{"formula": "ZrNCl", "sg": "R-3m", "case": "sheet, 2 layers", "xc": "DFT (LDA)", "electron band mass [m0]": 0.58}
{"formula": "KLiBiNbO6", "sg": "R3, No. 146", "xc": "DFT-PBE", "electron band mass [m0]": 0.47}
{"formula": "InGa2N3", "sg": "Cm, No. 8", "xc": "PBEsol+D3(BJ)", "electron band mass [m0]": 0.11}
{"formula": "SnGeSeS3", "sg": "P1, No. 1", "xc": "DFT-PBEsol", "electron band mass [m0]": 0.29}